First-principles data

Task: estimate the HSE06, on the structure from r2SCAN+U, of the electrons alone, at long wavelengths result for Fe4WO9 (P-1).
Answer: refractive index n 2.447 and birefringence magnitude 0.077

Q: What does r2SCAN with the coupling to phonons give for Sc4ZrP5 (Immm)?
A: The γ (r2SCAN, with SOC correction if any) is 5.33 mJ/(mol K²).

Task: estimate the DFT (r2SCAN) result for Ga2Mg2Ba2NaKSe8 (#81).
Answer: high-frequency dielectric constant ε_∞ 4.97, min ω_opt(Γ) -17 cm^-1 and top of the phonon spectrum at Γ with the LO–TO correction applied 337 cm^-1

Task: estimate the DFT (r2SCAN) result for a (10-11)-oriented surface of Zr2CN (#194).
Answer: surface energy 2.17 J/m^2

Q: What does DFT (PBEsol) give for AgPd7Ca8 (#221)?
A: The bulk modulus B is 61 GPa.

Task: estimate the r2SCAN+U result for V5MnO12 (#1).
Answer: net magnetization 0.44 μB/atom

Q: What does DFT (r2SCAN) give for Ca4N2F (#123)?
A: The √⟨v_F²⟩ is 1.82 10⁵ m/s.

Task: estimate the G0W0 with the Bethe-Salpeter equation (from r2SCAN) result for Mg2CaP2 (#164) (remark: estimated for the indirect exciton, with the direct one at 3.38 eV).
Answer: calculated G0W0+BSE optical gap 2.40 eV

Q: What does Boltzmann equation in r2SCAN+rVV10 give for CdCuGe3As5 (#1) (temperature: 300)?
A: The ⟨Γ/ω⟩ (phonon BTE, r2SCAN, 300 K) is 1.07 % and the off-diagonal share of the lattice thermal conductivity at room temperature from r2SCAN Boltzmann transport is 1.36 %.

Task: estimate the DFT (r2SCAN) result for Ru3Ti2Sc (#164).
Answer: atomic volume 15.0 A^3/atom

Q: What does r2SCAN+rVV10 give for Ta4WAs5 (I41)?
A: The net magnetization is 0.00 μB/atom.

Q: What does HSE06+D3 give for BaBiO2I (Pnma)?
A: The calculated band-gap energy is 4.25 eV.

Q: What does DFT (r2SCAN) give for a (100)-oriented surface of GaNi4Zr4Ge2As (#121) (spin-unpolarized)?
A: The surface energy is 2.01 J/m^2.

Q: What does hybrid DFT (HSE06) give for monazite-type CaSO4?
A: The calculated band-gap energy is 8.36 eV.

Q: What does DFT (r2SCAN) give for Ti2CdO5 (#63)?
A: The rigidity modulus is 52 GPa and the E is 142 GPa.

Q: What does r2SCAN+U+rVV10 give for CrNi6O8 (#71)?
A: The calculated band-gap energy is 0.00 eV.